Relaxed structures from a DFT study of these cases:
- an O vacancy with added 2 H near the interface of SiO2 on Si(001) (model 2)
- an O vacancy near the interface of SiO2 on Si(001) (model 2)

They can include metastable forms and reference structures, such as a clean host or a free molecule. Learned potentials proposed many of the starting structures, and made any amorphous part.

A periodic cell (H8O83Si167, charge +2), relaxed in r2SCAN:
258
Lattice="12.1738 0 0 0 12.1738 0 0.0833 -0.0539 29.9199" pbc="T T T"
H 12.131 8.175 0.065
Si 9.063 6.934 0.193
Si 7.008 10.737 0.523
Si 4.106 5.243 0.655
O 7.852 7.913 0.68
Si 0.928 0.396 0.799
O 8.608 5.553 0.912
H 3.515 1.227 1.126
Si 10.056 2.994 1.076
O 3.864 6.791 1.07
Si 11.155 7.744 1.08
Si 4.904 1.75 1.205
Si 0.018 4.086 1.204
O 2.029 11.411 1.157
Si 10.897 11.632 1.251
Si 7.304 8.841 1.926
O 2.964 9.088 1.912
Si 6.137 0.042 2.202
Si 8.727 4.58 2.22
Si 1.124 2.325 2.286
Si 4.732 3.749 2.358
Si 3.533 7.64 2.417
Si 9.904 1.134 2.476
Si 12.045 6.055 2.453
Si 10.974 9.639 2.458
Si 2.498 10.558 2.463
Si 6.727 4.269 3.527
Si 5.582 7.996 3.52
Si 7.913 0.657 3.634
Si 9.01 9.187 3.63
Si 4.347 11.497 3.618
Si 2.949 2.999 3.666
Si 1.773 6.661 3.708
Si 10.261 5.454 3.815
Si 0.604 10.221 3.836
Si 11.631 1.815 3.861
Si 6.123 6.121 4.897
Si 3.667 1.163 4.975
Si 7.294 2.476 4.989
Si 2.388 4.825 5.046
Si 9.625 7.342 5.038
Si 4.924 9.709 5.018
Si 8.472 10.993 5.024
Si 0.021 12.105 5.129
Si 10.963 3.655 5.155
Si 1.208 8.419 5.164
Si 4.273 5.486 6.308
Si 1.872 0.582 6.409
Si 5.471 1.841 6.352
Si 9.092 3.048 6.421
Si 7.836 6.714 6.414
Si 11.473 7.897 6.436
Si 3.077 9.103 6.407
Si 6.682 10.373 6.417
Si 10.312 11.555 6.415
Si 0.601 4.283 6.482
Si 4.871 3.67 7.72
Si 3.661 7.271 7.746
Si 6.07 0.022 7.75
Si 9.721 1.213 7.769
Si 1.24 2.412 7.771
Si 8.491 4.884 7.768
Si 12.135 6.099 7.816
Si 7.261 8.539 7.778
Si 10.918 9.733 7.787
Si 2.451 10.927 7.77
Si 7.896 0.618 9.115
Si 11.566 1.818 9.117
Si 3.046 3.073 9.115
Si 6.664 4.277 9.13
Si 1.806 6.743 9.127
Si 5.431 7.936 9.136
Si 9.084 9.15 9.139
Si 0.598 10.361 9.119
Si 4.251 11.607 9.12
Si 10.296 5.49 9.157
Si 12.184 -0.004 10.505
Si 3.647 1.242 10.495
Si 7.275 2.422 10.474
Si 10.942 3.636 10.475
Si 2.42 4.901 10.467
Si 6.074 6.117 10.487
Si 9.706 7.334 10.499
Si 1.195 8.553 10.516
Si 4.819 9.77 10.482
Si 8.513 10.98 10.498
Si 9.099 3.006 11.821
Si 0.575 4.309 11.818
Si 4.231 5.523 11.834
Si 6.646 10.419 11.8
Si 1.834 0.632 11.875
Si 5.458 1.845 11.873
Si 7.876 6.759 11.858
Si 11.511 7.978 11.864
Si 2.999 9.223 11.879
Si 10.358 11.569 11.868
Si 8.489 4.854 13.114
Si 6.023 -0.011 13.24
Si 9.737 1.199 13.229
Si 1.239 2.499 13.166
Si 4.875 3.703 13.196
Si 12.083 6.12 13.176
Si 3.619 7.356 13.173
Si 7.28 8.643 13.175
Si 10.957 9.774 13.308
Si 2.416 11.005 13.334
Si 11.596 1.914 14.517
Si 3.053 3.102 14.548
Si 6.707 4.314 14.547
Si 10.225 5.481 14.519
Si 1.729 6.806 14.457
Si 5.456 8.015 14.495
Si 7.868 0.559 14.559
Si 9.05 9.276 14.616
Si 0.583 10.44 14.735
Si 4.266 11.552 14.73
Si 7.414 2.461 15.813
Si 2.49 5.033 15.769
Si 6.295 6.262 15.812
Si 9.277 7.253 15.769
Si 10.981 3.704 15.915
Si 12.154 0.197 16.012
Si 3.68 1.31 15.966
Si 1.141 8.501 16.006
Si 4.84 9.623 16.11
Si 8.459 11.034 16.136
O 7.793 6.774 16.411
H 11.851 6.105 16.526
Si 11.36 7.448 16.925
Si 4.186 6.086 17.053
Si 10.099 0.283 17.23
Si 5.604 2.018 17.192
Si 9.327 2.597 17.2
Si 0.705 4.343 17.172
Si 3.2 8.293 17.323
Si 1.872 0.722 17.366
Si 6.725 10.013 17.531
O 5.456 3.447 17.959
H 2.277 11.643 18.058
O 6.013 0.927 18.316
H 0.441 5.276 18.31
Si 1.641 2.747 18.561
O 11.277 7.488 18.558
O 9.027 3.311 18.656
Si 4.345 4.391 18.672
O 10.434 9.963 18.792
O 3.022 8.574 18.927
O 3.074 3.429 18.969
Si 5.996 11.648 19.023
Si 7.267 8.435 19.349
Si 10.621 11.503 19.285
O 6.312 7.106 19.447
O 8.839 7.99 19.43
Si 10.377 8.49 19.457
O 4.507 11.387 19.608
O 12.148 11.748 19.802
O 0.74 2.764 19.903
O 4.924 4.928 20.075
Si 8.971 3.099 20.269
O 7.024 11.651 20.27
Si 2.999 8.329 20.538
O 9.642 11.816 20.539
O 8.085 1.801 20.603
Si 5.452 6.354 20.627
H 6.96 9.214 20.566
O 2.353 0.026 20.849
O 10.463 2.811 20.793
O 11.072 8.61 20.894
Si 8.216 0.25 21.029
O 8.323 4.372 21.029
O 4.156 7.271 20.976
O 1.519 7.866 20.984
Si 3.684 11.276 20.997
Si 12.001 2.668 21.225
Si 0.774 12.065 21.19
O 3.297 9.735 21.256
Si 0.073 7.849 21.716
O 11.76 6.312 21.771
O 0.156 1.222 21.866
O 6.404 5.973 21.884
O 0.634 10.858 22.226
O 4.611 11.742 22.224
O 0.142 3.793 22.317
Si 7.377 4.734 22.31
H 8.098 0.073 22.476
O 6.56 3.395 22.736
Si 12.032 5.244 22.943
O 0.092 8.559 23.18
Si 12.214 10.144 23.536
O 8.252 5.172 23.604
O 1.171 5.754 23.713
Si 4.609 0.006 23.777
O 4.951 1.577 23.795
O 10.713 10.71 23.771
O 10.825 5.282 23.998
Si 6.122 2.628 24.098
O 3.142 11.878 24.393
Si 9.451 4.758 24.619
O 5.717 11.398 24.639
O 9.592 3.146 24.736
O 7.36 1.83 24.792
O 0.968 10.452 24.833
O 8.214 10.621 24.768
O 5.596 6.35 24.938
O 6.321 8.872 24.944
O 3.248 5.158 25.018
Si 9.738 11.068 25.012
O 5.539 3.736 25.111
O 9.687 0.509 25.226
Si 1.666 5.369 25.186
Si 6.734 10.38 25.343
Si 8.854 1.887 25.426
Si 4.76 5.082 25.496
Si 2.383 10.942 25.462
O 0.975 3.952 25.611
Si 6.05 7.59 25.868
O 3.311 9.677 25.864
O 9.23 5.431 26.08
O 1.301 6.591 26.193
O 10.316 10.153 26.214
O 2.902 2.39 26.577
O 7.389 7.223 26.698
O 0.439 1.532 26.818
Si 1.374 2.88 26.764
O 4.873 7.899 26.934
O 2.132 11.717 26.857
O 8.756 2.201 27.011
O 6.68 10.525 26.979
H 3.63 2.671 27.141
O 4.745 5.162 27.116
Si 8.29 6.01 27.259
Si 3.732 8.978 27.27
O 12.023 8.478 27.493
Si 1.101 7.411 27.574
Si 11.131 9.847 27.56
Si 0.899 0.202 27.654
O 7.323 4.804 27.773
O 2.432 8.275 27.927
O 11.999 11.186 27.864
O 5.439 2.917 28.081
O 1.146 3.667 28.146
Si 5.784 4.509 28.149
O 5.495 0.286 28.256
O 4.406 10.048 28.304
Si 5.818 10.859 28.332
O 9.282 0.13 28.493
Si 8.868 1.698 28.522
O 9.154 6.593 28.512
O 0.915 6.266 28.731
O 10.002 9.758 28.756
Si 5.862 1.665 29.026
O 1.278 0.713 29.156
O 7.455 1.792 29.3
Si 1.311 4.776 29.281
O 9.872 2.624 29.394
O 5.495 5.123 29.612
Si 9.387 11.065 29.563
O 2.876 4.715 29.758

A periodic cell (H8O83Si167, charge +1, net moment 1 μB), relaxed in r2SCAN:
258
Lattice="12.1738 0 0 0 12.1738 0 0.0833 -0.0539 29.9199" pbc="T T T"
H 12.123 8.185 0.059
Si 9.061 6.952 0.197
Si 7.013 10.75 0.531
Si 4.103 5.253 0.66
O 7.848 7.934 0.67
Si 0.927 0.408 0.803
O 8.599 5.574 0.915
H 3.515 1.238 1.122
Si 10.05 3.01 1.078
O 3.858 6.803 1.063
Si 11.154 7.759 1.084
Si 4.902 1.763 1.211
Si 0.013 4.1 1.211
O 2.031 11.424 1.151
Si 10.898 11.646 1.252
Si 7.304 8.85 1.932
O 2.968 9.103 1.899
Si 6.135 0.056 2.207
Si 8.723 4.595 2.222
Si 1.121 2.337 2.288
Si 4.728 3.763 2.363
Si 3.53 7.653 2.414
Si 9.904 1.151 2.474
Si 12.042 6.071 2.456
Si 10.977 9.657 2.461
Si 2.498 10.57 2.46
Si 6.725 4.283 3.529
Si 5.577 8.009 3.513
Si 7.913 0.671 3.634
Si 9.013 9.2 3.625
Si 4.342 11.508 3.617
Si 2.944 3.013 3.669
Si 1.776 6.679 3.705
Si 10.258 5.468 3.815
Si 0.612 10.233 3.833
Si 11.629 1.824 3.864
Si 6.118 6.135 4.896
Si 3.662 1.175 4.974
Si 7.292 2.489 4.988
Si 2.381 4.842 5.046
Si 9.623 7.358 5.04
Si 4.923 9.722 5.017
Si 8.472 11.006 5.021
Si 0.023 12.119 5.127
Si 10.957 3.667 5.153
Si 1.207 8.435 5.165
Si 4.273 5.495 6.306
Si 1.871 0.588 6.41
Si 5.468 1.849 6.351
Si 9.091 3.057 6.422
Si 7.837 6.723 6.411
Si 11.477 7.906 6.434
Si 3.081 9.111 6.406
Si 6.683 10.38 6.412
Si 10.313 11.563 6.41
Si 0.598 4.291 6.481
Si 6.07 0.031 7.745
Si 4.866 3.68 7.718
Si 3.66 7.283 7.745
Si 9.719 1.221 7.766
Si 1.234 2.422 7.769
Si 8.485 4.894 7.768
Si 12.129 6.108 7.816
Si 7.26 8.55 7.775
Si 10.918 9.746 7.783
Si 2.453 10.939 7.768
Si 7.896 0.621 9.113
Si 11.565 1.82 9.118
Si 3.043 3.076 9.115
Si 6.664 4.279 9.13
Si 1.808 6.744 9.125
Si 5.437 7.938 9.135
Si 9.087 9.153 9.134
Si 0.598 10.364 9.116
Si 4.253 11.608 9.117
Si 10.297 5.491 9.157
Si 12.182 0 10.504
Si 3.644 1.245 10.492
Si 7.271 2.424 10.474
Si 10.935 3.638 10.476
Si 2.417 4.906 10.467
Si 6.072 6.122 10.488
Si 9.704 7.341 10.495
Si 1.194 8.56 10.511
Si 4.821 9.778 10.477
Si 8.512 10.986 10.493
Si 9.1 3.001 11.822
Si 0.576 4.305 11.818
Si 4.234 5.52 11.834
Si 6.648 10.416 11.797
Si 1.835 0.628 11.876
Si 5.457 1.841 11.872
Si 7.882 6.757 11.856
Si 11.514 7.973 11.861
Si 3.004 9.218 11.874
Si 10.357 11.566 11.869
Si 8.488 4.854 13.113
Si 6.021 -0.014 13.238
Si 9.734 1.196 13.23
Si 1.236 2.497 13.166
Si 4.873 3.698 13.197
Si 12.082 6.119 13.173
Si 3.619 7.358 13.169
Si 7.279 8.646 13.168
Si 10.957 9.771 13.306
Si 2.417 11.002 13.33
Si 11.596 1.907 14.518
Si 3.055 3.094 14.546
Si 6.713 4.308 14.543
Si 10.228 5.475 14.519
Si 1.734 6.795 14.454
Si 5.463 8.004 14.491
Si 7.866 0.552 14.56
Si 9.048 9.265 14.614
Si 0.584 10.43 14.733
Si 4.265 11.545 14.73
Si 7.412 2.457 15.814
Si 2.486 5.024 15.767
Si 6.294 6.255 15.808
Si 9.274 7.248 15.767
Si 10.982 3.699 15.916
Si 12.157 0.19 16.011
Si 3.68 1.304 15.969
Si 1.142 8.491 16.002
Si 4.838 9.613 16.105
Si 8.46 11.028 16.131
O 7.793 6.765 16.416
H 11.844 6.093 16.538
Si 11.358 7.439 16.923
Si 4.188 6.075 17.05
Si 10.098 0.278 17.224
Si 5.604 2.013 17.19
Si 9.328 2.593 17.195
Si 0.713 4.328 17.173
Si 3.2 8.281 17.318
Si 1.874 0.71 17.369
Si 6.725 10.008 17.525
O 5.456 3.438 17.969
H 2.271 11.625 18.056
O 6.015 0.922 18.317
H 0.46 5.268 18.308
Si 1.643 2.736 18.561
O 11.278 7.485 18.56
O 9.028 3.301 18.659
Si 4.342 4.385 18.67
O 10.439 9.962 18.795
O 3.022 8.57 18.925
O 3.073 3.422 18.978
Si 5.998 11.642 19.018
Si 7.266 8.435 19.341
Si 10.622 11.506 19.279
O 6.315 7.102 19.445
O 8.839 7.992 19.435
Si 10.378 8.489 19.454
O 4.51 11.384 19.611
O 12.148 11.749 19.804
O 0.748 2.754 19.911
O 4.923 4.924 20.076
Si 8.974 3.095 20.268
O 7.025 11.649 20.269
Si 3.001 8.327 20.534
O 9.645 11.815 20.538
O 8.088 1.8 20.616
Si 5.452 6.35 20.62
H 6.955 9.209 20.562
O 10.465 2.811 20.799
O 2.355 0.024 20.856
O 11.072 8.608 20.895
Si 8.218 0.245 21.027
O 8.327 4.37 21.03
O 4.158 7.269 20.976
O 1.522 7.865 20.988
Si 3.686 11.273 20.997
Si 12.005 2.666 21.227
Si 0.774 12.065 21.191
O 3.298 9.732 21.257
Si 0.073 7.85 21.715
O 11.76 6.312 21.772
O 0.156 1.219 21.874
O 6.405 5.972 21.881
O 0.633 10.857 22.226
O 4.611 11.738 22.227
O 0.143 3.791 22.322
Si 7.377 4.734 22.306
H 8.101 0.061 22.473
O 6.56 3.395 22.734
Si 12.031 5.244 22.943
O 0.09 8.559 23.181
Si 12.213 10.145 23.536
O 8.248 5.174 23.604
O 1.167 5.759 23.715
Si 4.608 0.008 23.777
O 4.95 1.579 23.794
O 10.712 10.712 23.773
O 10.822 5.286 23.997
Si 6.121 2.631 24.097
O 3.141 11.882 24.393
Si 9.448 4.762 24.619
O 5.716 11.403 24.644
O 9.59 3.149 24.734
O 7.358 1.834 24.793
O 0.968 10.454 24.833
O 8.212 10.626 24.771
O 5.592 6.357 24.938
O 6.319 8.878 24.949
O 3.246 5.165 25.017
Si 9.736 11.072 25.013
O 5.537 3.743 25.104
O 9.685 0.514 25.224
Si 1.665 5.378 25.189
Si 8.853 1.892 25.427
Si 6.733 10.386 25.35
Si 4.758 5.087 25.496
Si 2.381 10.947 25.464
O 0.972 3.962 25.615
Si 6.048 7.595 25.872
O 3.311 9.684 25.867
O 9.226 5.435 26.08
O 1.302 6.603 26.193
O 10.316 10.158 26.214
O 2.905 2.415 26.575
O 7.387 7.225 26.698
O 0.441 1.541 26.817
Si 1.373 2.891 26.77
O 4.87 7.905 26.937
O 2.131 11.727 26.856
O 8.757 2.209 27.009
O 6.68 10.531 26.985
O 4.746 5.168 27.114
H 3.625 2.662 27.165
Si 8.289 6.014 27.264
Si 3.732 8.988 27.276
O 12.022 8.487 27.491
Si 1.099 7.42 27.578
Si 11.129 9.857 27.564
Si 0.899 0.212 27.657
O 7.32 4.808 27.773
O 2.431 8.285 27.929
O 11.999 11.195 27.858
O 5.434 2.922 28.081
O 1.14 3.676 28.151
Si 5.781 4.514 28.152
O 5.497 0.294 28.258
O 4.408 10.057 28.306
Si 5.823 10.867 28.344
O 9.281 0.142 28.491
Si 8.869 1.71 28.524
O 9.152 6.601 28.512
O 0.914 6.273 28.728
O 10 9.771 28.756
Si 5.86 1.673 29.033
O 1.279 0.724 29.155
O 7.454 1.807 29.297
Si 1.307 4.783 29.29
O 9.869 2.641 29.391
O 5.491 5.132 29.611
Si 9.387 11.08 29.571
O 2.876 4.724 29.753

A periodic cell (H8O83Si167, charge -1, net moment 1 μB), relaxed in r2SCAN:
258
Lattice="12.1738 0 0 0 12.1738 0 0.0833 -0.0539 29.9199" pbc="T T T"
H 12.104 8.181 0.05
Si 9.058 6.95 0.206
Si 7.029 10.748 0.541
Si 4.1 5.24 0.658
O 7.837 7.93 0.657
Si 0.926 0.411 0.815
O 8.593 5.571 0.915
O 3.843 6.79 1.045
H 3.519 1.23 1.091
Si 10.052 3.01 1.086
Si 11.151 7.756 1.09
O 2.033 11.419 1.129
Si 4.904 1.757 1.207
Si 0.015 4.098 1.22
Si 10.902 11.645 1.256
Si 7.304 8.839 1.938
O 2.967 9.093 1.867
Si 6.135 0.051 2.207
Si 8.723 4.591 2.225
Si 1.122 2.334 2.295
Si 4.727 3.753 2.36
Si 3.524 7.645 2.402
Si 2.499 10.558 2.442
Si 9.905 1.15 2.473
Si 12.041 6.069 2.461
Si 10.978 9.655 2.462
Si 6.727 4.271 3.526
Si 5.571 7.997 3.497
Si 7.915 0.661 3.63
Si 9.017 9.187 3.618
Si 4.337 11.49 3.602
Si 2.947 3.003 3.672
Si 1.783 6.675 3.698
Si 10.258 5.46 3.816
Si 0.623 10.222 3.819
Si 11.629 1.814 3.867
Si 6.115 6.124 4.889
Si 3.659 1.156 4.961
Si 7.292 2.476 4.983
Si 2.378 4.836 5.042
Si 9.622 7.349 5.043
Si 4.921 9.711 5.008
Si 8.473 10.993 5.014
Si 0.028 12.106 5.118
Si 10.956 3.656 5.151
Si 1.205 8.429 5.16
Si 5.466 1.819 6.335
Si 4.276 5.475 6.3
Si 1.871 0.567 6.403
Si 9.095 3.034 6.418
Si 7.837 6.702 6.402
Si 11.486 7.888 6.429
Si 3.084 9.093 6.395
Si 6.684 10.358 6.4
Si 10.318 11.54 6.397
Si 0.603 4.269 6.478
Si 6.074 0.011 7.735
Si 4.859 3.643 7.699
Si 3.662 7.269 7.734
Si 9.722 1.195 7.755
Si 1.233 2.398 7.766
Si 8.481 4.869 7.761
Si 12.128 6.086 7.811
Si 7.258 8.531 7.766
Si 10.918 9.729 7.776
Si 2.455 10.925 7.757
Si 7.905 0.585 9.103
Si 11.567 1.781 9.114
Si 3.05 3.034 9.113
Si 6.662 4.224 9.105
Si 10.305 5.457 9.147
Si 1.819 6.713 9.115
Si 5.438 7.918 9.127
Si 9.088 9.121 9.121
Si 0.601 10.339 9.107
Si 4.254 11.581 9.104
Si 6.06 6.069 10.439
Si 3.653 1.206 10.499
Si 7.28 2.384 10.468
Si 10.928 3.599 10.467
Si 2.425 4.872 10.455
Si 9.706 7.312 10.478
Si 1.205 8.538 10.491
Si 4.822 9.77 10.471
Si 8.509 10.951 10.485
Si 12.176 12.139 10.509
Si 9.111 2.948 11.825
Si 0.586 4.252 11.791
Si 4.254 5.476 11.819
Si 7.87 6.682 11.792
Si 11.526 7.951 11.837
Si 6.647 10.387 11.798
Si 1.837 0.578 11.879
Si 5.484 1.771 11.874
Si 3.007 9.195 11.868
Si 10.345 11.514 11.871
Si 8.49 4.821 13.089
Si 12.1 6.085 13.115
Si 3.643 7.335 13.139
Si 7.259 8.557 13.077
Si 9.703 1.135 13.24
Si 1.234 2.452 13.159
Si 4.906 3.647 13.171
Si 10.925 9.713 13.307
Si 6.07 12.123 13.288
Si 2.395 10.958 13.36
Si 1.758 6.748 14.391
Si 11.585 1.836 14.489
Si 3.084 3.048 14.503
Si 6.741 4.248 14.532
Si 10.261 5.459 14.458
Si 5.486 7.962 14.475
Si 8.972 9.16 14.53
Si 7.926 0.445 14.672
Si 4.267 11.508 14.737
Si 0.535 10.387 14.776
Si 2.525 4.988 15.691
Si 9.309 7.188 15.748
Si 10.985 3.674 15.805
Si 6.321 6.204 15.781
Si 7.455 2.434 15.854
Si 3.689 1.29 15.962
Si 1.123 8.389 15.968
Si 12.128 0.193 16.07
Si 4.872 9.579 16.103
Si 8.697 10.82 16.276
O 7.83 6.677 16.396
H 9.814 9.915 16.85
Si 0.689 4.376 16.981
Si 4.207 6.04 17.018
Si 11.33 7.453 17.023
Si 5.608 1.995 17.177
Si 9.386 2.697 17.226
H 11.897 6.011 17.245
Si 10.108 0.419 17.345
Si 3.202 8.236 17.276
Si 1.847 0.825 17.361
Si 6.783 9.947 17.53
O 5.368 3.363 18.037
H 2.231 11.792 18.15
O 6.021 0.867 18.266
Si 1.525 2.892 18.511
O 11.275 7.997 18.564
O 9.139 3.518 18.66
Si 4.289 4.388 18.673
O 3.014 8.542 18.89
O 2.948 3.536 19.013
Si 6.069 11.612 19.002
O 9.981 10.218 19.246
Si 7.235 8.422 19.372
O 6.27 7.097 19.497
O 8.802 7.936 19.515
Si 10.537 11.722 19.453
Si 10.241 8.679 19.585
O 4.588 11.362 19.642
O 0.555 2.855 19.816
O 12.114 11.709 19.904
O 4.879 4.92 20.087
Si 8.947 3.261 20.247
O 7.129 11.721 20.236
O 7.945 2.016 20.473
Si 2.96 8.334 20.494
Si 5.384 6.347 20.643
H 6.925 9.212 20.59
O 9.697 0.103 20.739
O 2.383 0.046 20.841
O 10.366 2.914 20.94
O 1.463 7.914 20.944
Si 8.153 0.508 21.022
O 8.292 4.526 21.03
O 4.08 7.259 20.988
O 10.997 8.672 21.007
Si 3.701 11.269 20.98
Si 11.944 2.737 21.208
O 3.267 9.738 21.218
Si 0.805 12.117 21.215
Si 12.221 7.908 21.727
O 0.2 1.309 21.837
O 11.738 6.369 21.796
O 6.3 5.984 21.943
O 4.601 11.699 22.249
O 0.174 3.852 22.294
Si 7.345 4.795 22.323
O 0.712 10.975 22.334
H 7.905 0.418 22.465
O 6.601 3.407 22.75
Si 12.024 5.282 22.939
O 0.151 8.616 23.196
O 8.222 5.231 23.625
Si 0.077 10.193 23.573
O 1.148 5.8 23.732
Si 4.614 0.006 23.781
O 4.966 1.577 23.765
O 10.735 10.733 23.791
O 10.809 5.287 23.991
Si 6.123 2.638 24.093
O 3.153 11.908 24.429
Si 9.429 4.783 24.613
O 9.554 3.167 24.717
O 5.722 11.412 24.659
O 7.335 1.843 24.835
O 8.219 10.631 24.766
O 5.596 6.361 24.95
O 0.973 10.478 24.904
O 3.239 5.197 25.01
O 6.323 8.883 24.952
Si 9.741 11.087 25.016
O 5.507 3.747 25.086
O 9.675 0.529 25.224
Si 1.657 5.399 25.192
Si 8.843 1.907 25.433
Si 6.742 10.391 25.355
Si 4.748 5.095 25.494
Si 2.399 10.973 25.502
O 0.973 3.974 25.606
Si 6.053 7.601 25.878
O 3.33 9.705 25.889
O 9.231 5.442 26.085
O 1.302 6.613 26.21
O 10.312 10.173 26.222
O 2.913 2.461 26.574
O 7.394 7.235 26.701
O 0.456 1.549 26.809
Si 1.374 2.91 26.768
O 4.875 7.907 26.943
O 2.164 11.753 26.897
O 8.784 2.228 27.014
O 6.696 10.524 26.989
O 4.734 5.162 27.112
H 3.622 2.669 27.193
Si 8.289 6.018 27.268
Si 3.745 8.996 27.294
O 12.03 8.501 27.495
Si 1.105 7.431 27.596
Si 11.134 9.871 27.568
Si 0.908 0.229 27.671
O 7.309 4.812 27.756
O 12.011 11.207 27.849
O 2.438 8.297 27.938
O 5.434 2.917 28.072
O 1.116 3.695 28.142
Si 5.774 4.51 28.148
O 5.52 0.292 28.251
O 4.43 10.056 28.323
Si 5.849 10.865 28.359
O 9.28 0.149 28.489
Si 8.88 1.719 28.528
O 9.152 6.595 28.517
O 0.926 6.282 28.742
O 10.007 9.784 28.756
Si 5.866 1.673 29.033
O 1.265 0.751 29.165
O 7.46 1.827 29.288
Si 1.305 4.783 29.3
O 9.881 2.647 29.392
O 5.489 5.126 29.605
Si 9.393 11.091 29.58
O 2.882 4.704 29.733
